First-principles data

1. monoclinic La₂ZnGa₂ in C2/m, Gaᵢ× defect, 30-site supercell, all Δμ = 0 relative to the elemental phases: DFT (PBEsol) ΔE_f 0.39 eV
2. SnTe2 in P42/nmc: rVV10 (remark: doubtful: it relaxed to a cell whose proportions differ from the given one's by over 8%) cell volume per atom 37.3 Å^3/atom
3. rhombohedral Mg₃N₂ in R-3c, (11-20) surface, 5.4 Å slab: DFT (PBEsol) surface energy 1.59 J m⁻²
4. monoclinic Y₂V₂O₇ in C2/m, (110) surface, 10.7 Å slab: HISS ionization energy 4.16 eV
5. orthorhombic YIrGe in Pnma, Va_Ge× defect, 24-site supercell, all Δμ = 0 relative to the elemental phases: BEEF-vdW (remark: doubtful: it includes the strain energy of another functional's geometry) ΔE_f 2.61 eV
6. HfTa4C5 in I4/m: r²SCAN+SOC (remark: doubtful: it includes the strain energy of another functional's geometry) E_form -0.83 eV/atom
7. monoclinic TaTiCoRu₅ in Pm: SevenNet-0 (machine-learned potential) bulk modulus 231 GPa
8. cubic Cr₃Si in Pm-3n, Cd_Cr defect, 1 out of 24: hybrid DFT (HSE06) electronic density of states near the Fermi level (within about 0.4 eV) 0.496 states/eV per atom
9. rhombohedral NaAg₃ZrSeS₃ in R3m: hybrid DFT (HSE06) cell volume per atom 26.4 Å^3/atom
10. trigonal Ca₂MgS₃ in P-3m1, Cl_S defect (next to 6 Ca), 1 out of 12: DFT (PBEsol) (remark: doubtful) net spin magnetic moment per cell 0.336 μB, largest local magnetic moment (spin contribution) 0.015 μB
11. hexagonal Na₂TaVSe₄ in P-6m2, (11-20) surface, 3.5 Å slab: hybrid DFT (HSE06) largest local magnetic moment (spin contribution) 2.014 μB
12. monoclinic La₃IrPt₂ in C2/m, Fe_Pt defect (site 1 of 2), 1 out of 12: DFT (r2SCAN) electronic density of states near the Fermi level (within about 0.4 eV) 0.599 states/eV per atom, spin polarisation near the Fermi level -1.27 %, net spin magnetic moment per cell 1.941 μB, largest local magnetic moment (spin contribution) 2.670 μB
13. rhombohedral Ba₂Pd₆AuB in R-3m: mBEEF electronic density of states near the Fermi level (within about 0.4 eV) 0.246 states/eV per atom
14. Mg5Zn in P4/mmm, (110) surface, 11.2 Å film: r²SCAN-L (remark: doubtful: it includes the strain energy of another functional's geometry) surface energy 0.78 J m⁻²
15. tetragonal Zr₅TaGe₄ in P4/m, Va_Zr× defect (6-fold site), 30-site supercell, all Δμ = 0 relative to the elemental phases: DFT (PBEsol) ΔE_f 3.93 eV
16. cubic MgZrPtAg in F-43m, (110) surface, 4.6 Å slab: r²SCAN+SOC work function φ 4.13 eV
17. BaLaTi2O6 in P4/mmm: PBEsol+DMFT largest local d moment surviving at long times in the paramagnet 0.198 μB, maximum short-time (τ = 0) d-shell moment 1.257 μB, quasiparticle mass enhancement 1.394
18. orthorhombic AgCuIn₂Bi₂ in F222: PET-MAD-S 1.6 (machine-learned potential) (remark: without LO-TO splitting) highest optical phonon frequency at Γ 133 1/cm
19. orthorhombic Mg₅TiIr₆ in Immm: DFT (PBEsol) (remark: without LO-TO splitting) highest optical phonon frequency at Γ 354 1/cm
20. monoclinic TaOI₂ in C2/m, 2D sheet, 2-layer-thick film: rVV10 conduction-band effective mass 0.71 m_e
21. trigonal Mn₂SnF₆ in P-31m: DFT (PBEsol) E_form -2.21 eV/atom
22. tetragonal HfIr₄Al₃ in P4/mmm: DFT (r2SCAN) a-axis lattice constant 4.179 Å, cell parameter along the c axis 6.645 Å
23. monoclinic CoNiCu₃ in Cm: DFT (r2SCAN) calculated band gap 0.00 eV
24. monoclinic ordered SrNa₂Se₀.₅S₁.₅ in Cm: DFT (PBEsol) E_form -1.49 eV/atom
25. triclinic Ta₄Pt in P-1: DFT (r2SCAN) Debye temperature Θ_D from the average sound velocity 274.7 K
26. tetragonal Zr₂N₂O in I4/mmm, (100) surface, 12.0 Å slab: hybrid DFT (HSE06) calculated direct gap E_g,dir 3.469 eV
27. monoclinic AlBiSe in P2₁/m, 2D sheet, 1L: r²SCAN+D3(BJ) cleavage energy 0.26 J m⁻²
28. orthorhombic AgHS in Aem2: HSE06+D3 calculated direct gap E_g,dir 3.600 eV
29. hexagonal Ta₂WN₃ in P-6m2, (11-20) surface, 4.4 Å slab: DFT (PBEsol) work function φ 4.21 eV
30. Ga4Al2AsSb5 in P1, neutral Sb-on-Al antisite (site 2 of 2), 36-atom cell: DFT (r2SCAN) calculated widest band gap in the vicinity of the Fermi level 0.283 eV, calculated E_gap (HOMO-LUMO) 0.169 eV
31. monoclinic La₃Ag₄Sn₂Ge₂ in C2/m, (110) surface, 12.9 Å slab: hybrid DFT (HSE06) work function φ 3.56 eV
32. tetragonal TiIrCoAl in P4mm: DFT (PBEsol) electronic density of states near the Fermi level (within about 0.2 eV) 0.610 states/eV per atom, average v_F 2.408 10⁵ m/s